## gaseous SiH2(OMe)2⁺, doublet, cation of: dimethoxysilane
ωB97X-D3(BJ) results
lowest sum of Hirshfeld atomic spin populations over one methoxido ligand: 0.00
max. Hirshfeld spin population of one OCH3 group: 0.88

## amorphous oxide with a metal composition of In:Ga:Zn = 1:3:2, O atom (of a hydroxyl; neighbours Ga at 1.94 Å (which has 5 O), Zn at 2.00 Å (4 O); H at 0.969 Å; 0.97 Å from the defect) at interstitial H (charge -1; as a hydroxyl; nearest metals Ga at 2.4 Å, Zn at 2.5 Å, In at 3.1 Å, Ga at 3.4 Å and Zn at 3.7 Å)
r2SCAN meta-GGA results
remark: not checked against measurements; a learned potential made the glass; it may ionize in a larger cell; metals trap two of the electrons, and in HSE06 such forms are almost never as stable as charge +1; without the cell's charged background, about 0.2 eV higher per unit of positive charge; with the core hole its sign may differ
initial-state O 1s core-level shift (CLS) from the mean O binding energy in the defect-free film: 0.71 eV
ΔE$_{B}$(O 1s, initial state) with respect to the same site in the defect-free cell: 1.21 eV

## HfO$_{2}$ (Pca2₁), film orientation (011), biaxial strain +2%, domain state: single, tensor axes: 1 = long axis, 3 = P direction from the fluorite reference
r2SCAN meta-GGA results
remark: not checked against measurements
piezoelectric strain coefficient d$_{33}$,f of a clamped thin film, normal to the film plane: -2.67 pm/V

## Ge(001) 2×1 surface without co-adsorbates, reaction H* + H* → H2(g) (recombinative desorption) at neighbouring atoms of two dimers in one row (Ge-H and Ge-H), 2.56 nm² surface cell
r2SCAN+rVV10 results
remark: not checked against measurements
E$_{rxn}$ to fully separated products: 1.01 eV
ΔE$_{rxn}$ (adsorbed products, before desorption): 0.95 eV
desorption energy of the volatile product: 0.06 eV

## hydroxylated (101) face of α-cristobalite SiO$_{2}$ with 4.9 OH nm⁻² present as single silanols, band of the torsion of OH bonded to Hf (one mode per cell) at the reacting site after the step Hf-O-H* + HfCl4 → Hf-O-HfCl3* + HCl (earlier: HfCl4 binds at O-H and loses Cl as HCl, then H2O replaces the grafted group's Cl with OH, releasing HCl (three times)), cell area 1.6 nm²
rev-vdW-DF2 results
remark: such values missed their lab check in r2SCAN+rVV10; the product may have lower forms; less sure, as it couples to atoms that were held
harmonic frequency: 341 cm^-1

## vacancy-compensated Er-doped Pca2₁ Hf$_{0.5}$Zr$_{0.5}$O$_{2}$, Er on 6.25% of cation sites and vacancies on 1.56% of O sites, zero pressure, one Hf$_{15}$Zr$_{15}$Er$_{2}$O$_{63}$ SQS
r2SCAN+rVV10 results
average Born effective charge of Er: 3.92 e
average Born effective charge of Hf: 5.22 e
average Born effective charge of Zr: 5.29 e
average Born effective charge of O: -2.63 e

## non-crystalline Si$_{3}$N$_{4}$ with 4.3 surface NH$_{2}$ and 4.3 surface NH per square nanometer, reaction BuCCH → C6H9* + H* (by C-H scission, opening one of the surface's Si-N bonds; BuCCH = 1-hexyne), cell footprint 1.16 nm², gas pressure set to 10 Pa
transition-state theory on rev-vdW-DF2//r2SCAN+rVV10 results
remark: this method missed its lab check on sticking probabilities; its edge-sharing tetrahedra may be unusually reactive; one patch of a glass that a learned potential made; the slab has a lower form
activation energy for reaction out of the adsorbed state from the Arrhenius equation at 250 °C: 1.58 eV
log k (base 10, k in s⁻¹) for the surface reaction from the adsorbed state at 250 °C: -3.1
base-10 logarithm of the reverse rate coefficient in s⁻¹ at 250 °C: 0.1
log10 of the one-way (forward) rate per site in s⁻¹ at 250 °C, with no reverse reaction: -10.1

## gas-phase dissociative electron attachment e⁻ + GeMe(CF3) → GeMe⁻ + CF3
r2SCAN-D4//ωB97X-D3(BJ) results
remark: not checked against measurements
0 K thermochemical threshold energy: 1.64 eV

## cubic ruthenium aluminide in Pm$\bar{3}$m, #221, Ni_Ru at the (110) APB, R = 1/2[1$\bar{1}$1], after in-plane sliding away from the ideal structure
RPBE on r2SCAN geometries results
remark: not checked against measurements
ΔE$_{seg}$ (site adjacent to the fault plane, nearest position, negative = segregation favored): 0.419 eV
segregation energy at the lowest-energy site near the fault (negative = bound): -0.017 eV

## a free-standing (101) film of 7 cation layers cut from non-polar orthorhombic (Pbcn) ZrO2, indexed on a 5.0 × 5.6 × 5.2 Å cell, bare
r2SCAN+rVV10 results
remark: not checked against measurements; the Pbcn crystal isn't quite a minimum
mid-film cation–anion polar displacement (in-plane magnitude): 0.135 Å
magnitude of the out-of-plane cation off-centering relative to the anions at the slab center: 0.008 Å

## AlMe3 adsorbed on Si0.5Ge0.5(100)-(2×1), with one Cl on each dimer atom, molecular adsorption, coverage 0.82 nm⁻²
rev-vdW-DF2//r2SCAN+rVV10 results
remark: not checked against measurements; one random arrangement of the alloy; at best metastable, as a reacted form is lower in r2SCAN+rVV10
adsorption energy referenced to ½ (AlMe3)2: 0.07 eV

## gaseous AlH3(OMe2), name: (dimethyl ether)trihydridoaluminium
B2GP-PLYP-D3(BJ)//ωB97X-D3(BJ) results
remark: not checked against measurements; the ion is at best metastable
VDE (fragmented anion, loosely held together): 1.09 eV

## gas-phase reaction SiH3(NiPr2) + H2O → SiH2(NiPr2)(OH) + H2
ωB97M-V//PBE0-D3(BJ) results
remark: not checked against measurements; the barrier from the reactants' complex may be much higher
ΔH^‡ at 298 K for one step, referenced to isolated reactants: 131.6 kJ/mol
one-step Gibbs free energy barrier at 298 K and 1 bar relative to the separated reactants: 180 kJ/mol
one-step Gibbs free energy barrier at 500 K and 1 bar relative to the separated reactants: 214 kJ/mol
one-step Gibbs free energy barrier at 700 K and 1 bar relative to the separated reactants: 248 kJ/mol

## gaseous SiCl3, name: silicon trichloride
PBE0-D3(BJ)//ωB97X-D3(BJ) results
remark: not checked against measurements
vertical ionisation energy (VIE): 9.20 eV
electron affinity (vertical): 1.80 eV
E(neutral) − E(anion) at the anion's equilibrium geometry: 3.62 eV

## WSi$_{2}$ thermal ALD with alternating W(CO)$_{6}$ and SiH$_{2}$Cl$_{2}$ pulses, W(CO)$_{6}$ first, on Si-terminated tetragonal WSi$_{2}$(112), doses: 10 Pa for 2 s then 100 Pa for 10 s, with 5 s purges
a mean-field microkinetic model on optB88-vdW//rev-vdW-DF2 (worse than guessing on published processes) results
remark: this model missed its lab check; growth from the precursor alone may be false; the model has no sink for the precursor's carbon, so any that stays limits growth; no growth of WSi2, with solid WC favoured; that may be false, as this functional puts deposition too far uphill; not yet steady
net Si loading per cycle at T = 200 °C: 0.00 atoms/nm²
net W loading per cycle at T = 200 °C: 0.019 atoms/nm²

## In2O3 (Ia-3) with Ta on 3.12% of the In sites (9.5×10²⁰ cm⁻³), periodic array of neutral dopants, site beside 6 O, at the undoped r2SCAN lattice, site symmetry 2, no spin-orbit coupling
LAK on r2SCAN geometries results
remark: not checked against measurements; another form is close in energy, and other methods may prefer it
M$_{rms}$·V$_{cell}$ for dopant scattering of electrons (q = 0.62 Å⁻¹, states 1.21 eV from E$_{c}$): 25 eV Å³

## gaseous MeSO3H, name: methanesulfonic acid
CCSD(T)//ωB97X-D3(BJ) results
vertical ionisation energy (VIE): 11.87 eV
adiabatic ionisation energy: 10.98 eV

## reaction tmeda* → CH3N(CH3)CH2CHN(CH3)CH3* + H* on Al/Ni-terminated NiAl(110), tmeda: tetramethylethylenediamine
rev-vdW-DF2 results
remark: not checked against measurements
energy of reaction with all species adsorbed separately: 0.24 eV

## the reaction Ti(C6H6)2(g) + 3/2 [AlCl3]2(g) + 9/2 H2(g) → Al3Ti(s) + 2 C6H6(g) + 9 HCl(g)
RPBE//rev-vdW-DF2 results
remark: this method missed its lab check, putting depositions too far uphill
electronic energy change of the reaction, ΔE: 8.03 eV
Gibbs free energy of reaction at 200 °C and 1 bar partial pressure of each gas: 5.25 eV
Gibbs free energy of reaction at 300 °C and 1 bar partial pressure of each gas: 4.68 eV
Gibbs free energy of reaction at 400 °C and 1 bar partial pressure of each gas: 4.11 eV

## gas-phase dissociative ionization e⁻ + PHEt → PH⁺ + C2H5 + 2 e⁻
B2GP-PLYP-D3(BJ)//ωB97X-D3(BJ) results
remark: not checked against measurements
0 K thermochemical threshold energy: 12.75 eV

## the reaction Ir(EtCp)(chd)* → Ir(EtCp)* + chd* on Ir(211) precovered with 1.6 (EtCp) per nm², 1.82 nm² cell, chd: 1,3-cyclohexadiene
harmonic transition-state theory on optB88-vdW//rev-vdW-DF2 results
remark: the same calculation in rev-vdW-DF2 missed its lab check on clean surfaces' barriers; may be too fast, as any rise to the separated fragments isn't counted
log₁₀ of the forward rate constant k$_{f}$ (s⁻¹) at 200 °C: 6.5
log₁₀ of the forward rate constant k$_{f}$ (s⁻¹) at 300 °C: 7.7
log₁₀ of the forward rate constant k$_{f}$ (s⁻¹) at 400 °C: 8.5
log10 of the reactive sticking coefficient at 300 °C, neglecting site blocking by the layer: 0.0

## CH$_{3}$C(CH$_{2}$)CH$_{3}$* on Ru(10$\bar{1}$5)
rev-vdW-DF2 results
d(C_ads–Ru_surf), shortest: 2.16 Å
longest intra-adsorbate C-C bond length: 1.51 Å

## gaseous WCpH2, name: (cyclopentadienyl)dihydridotungsten
PBE0-D3(BJ)//ωB97X-D3(BJ) results
remark: not checked against measurements; a ground state's spin is unsure
vertical ionisation energy (VIE): 7.41 eV
adiabatic ionisation energy: 6.75 eV
electron affinity (vertical): 0.77 eV
EA_ad: 0.79 eV

## Ti(NMe2)4 adsorbed on bare NiSi(010), in the setting Pnma, whose b is the shortest axis, molecular adsorption, coverage 0.44 nm⁻²
r2SCAN+rVV10 results
remark: the thin slab distorts; the surface is metastable, as it has a lower form
length of the shortest adsorbate-to-surface N-Ni bond: 2.03 Å
length of the shortest adsorbate-to-surface N-Si bond: 1.88 Å
largest change in titanium-nitrogen bond length on adsorption: 0.265 Å
largest change in carbon-nitrogen bond length on adsorption: 0.046 Å
largest change in carbon-hydrogen bond length on adsorption: -0.011 Å

## 4H-silicon carbide, Bi at the Si position, 4H polytype, +1 charge state at the silicon h site
HSE06 hybrid DFT results
remark: from a small supercell, whose images affect the defect strongly
d(Bi–C) for the 3 closest C atoms: 2.12 Å
radial force constant k$_{r}$ between Bi and each of its 3 nearest C neighbours: 14.4 eV/Å²
distance between Bi and its 4th closest C neighbour: 2.14 Å
Bi–C stretching force constant for the 4th nearest C atom: 13.4 eV/Å²

## vacancy-compensated Ba-doped Pca2₁ HfO$_{2}$, Ba on 3.12% of cation sites and vacancies on 1.56% of O sites, 0% biaxially strained (001) film, disorder represented by a single Hf$_{31}$BaO$_{63}$ SQS, concerted polarization flip along the tetragonal pathway
r2SCAN+rVV10 results
remark: not checked against measurements; the tetragonal structure is distorted
energy barrier to polarisation reversal, ΔE$_{b}$: 78.7 meV per formula unit
energy of the switched state referenced to the as-built state, dopants staying on the same sites: 53.9 meV per formula unit
P$_{s}$ = ΔP/2 along the c axis: 48.6 μC/cm²

## the reaction SiBr2CH3* → CH3* + SiBr2* on Si-terminated Mo3Si(110)
r2SCAN+rVV10//rev-vdW-DF2 results
remark: not checked against measurements
energy of reaction with all species adsorbed separately: 0.37 eV

## amorphous In$_{2}$O$_{3}$ (a-In$_{2}$O$_{3}$), O atom (bonded to 4 In at 2.23 to 2.26 Å), defect-free, melt-quenched sample 4
LAK on r2SCAN geometries results
remark: such values missed their lab check; a learned potential made the glass
¹⁷O quadrupolar coupling constant C_Q: -1.79 MHz

## gaseous PbH2⁺, doublet, in loosely held pieces, cation of: lead dihydride
ωB97X-D3(BJ) results
minimum internuclear distance r$_{min}$(Pb–H): 2.535 Å
θ_H-Pb-H: 17 deg

## rhombohedral aluminium fluoride, Ru at the Al position
r2SCAN with HSE06 band edges results
remark: such peaks were too low in GaN
luminescence band maximum for radiative capture of an electron by the defect with charge +1: 5.22 eV

## gaseous ZrO, name: zirconium monoxide
PBE0-D3(BJ)//ωB97X-D3(BJ) results
remark: a ground state's spin is unsure
E(triplet) − E(singlet): -0.06 eV

## aqueous oxidation of the Si-Si bond of Si(SiH3)(CH3)(OH)-SiH3 (a cluster model of silicon with carbon) by peracetic acid, 3 additional explicit water molecules, 1 M etchant, stepwise oxidation
LC-ωPBE-D3(BJ)/SMD//B3LYP-D4 results
remark: this method missed its lab check
Gibbs energy of activation at 25 °C taken as the largest increase from the reactants or any preceding minimum: 105.5 kJ/mol
per-bond log10 TST rate (rate in s⁻¹) for 1 M etchant at T = 25 °C: -5.7